First-principles data

Crystal, System, Method, Remark, Result
diffusive transport of ruthenium along the Σ3[1-10](111) symmetric tilt GB in rhodium (fcc), -, r2SCAN, this method missed its lab check, migration barrier of the pair of substitutional Ru and a vacancy on Rh sites (along [1-10]) 1.94 eV; migration barrier of the pair of substitutional Ru and a vacancy on Rh sites (along [11-2]) 1.94 eV
4H-silicon carbide, "(As(Si) + Mg(Si)) complex, 4H polytype, charge +1, spin 1, on the hexagonal site of Si and the quasi-cubic site of Si, about Cs symmetry, nucleus: Mg with 4 C at 2.07 to 2.13 Å, part of the defect, 2.13 Å from the atom with the most spin", HSE06, -, quadrupole coupling eQVzz/h of ²⁵Mg -11.7 MHz; field-gradient asymmetry η 0.27; net spin on the atom (in its Voronoi cell) 0.101 electrons; net s spin on the atom (in its PAW sphere) -0.007 electrons; net p spin on the atom (in its PAW sphere) 0.037 electrons; net d spin on the atom (in its PAW sphere) 0.013 electrons